{"compound": "α-cristobalite SiO₂(101) surface with 4.9 single silanols/nm²", "system": "etch step (*CH2)SiF3 + HF(g) + NH3(g) → *CH3 + NH3(g) + SiF4(g) (HF breaking the last Si-C back bond, with NH3 as the proton's relay), cell area 1.63 nm²", "method": "RPBE//r²SCAN+rVV10", "remark": "not checked against measurements", "reaction energy (from the separated reactants to the separated products) [eV]": -1.28, "reaction energy (from the separated reactants to the separated products, at the best site found) [eV]": -1.28, "reaction energy (from the separated reactants to the adsorbed products, before desorption) [eV]": -1.10, "desorption energy of both gaseous products [eV]": -0.17}